First-principles data

Cd₃Te₂S [No. 156], (11-20) surface
functional: r²SCAN+rVV10
ionization energy: 5.65 eV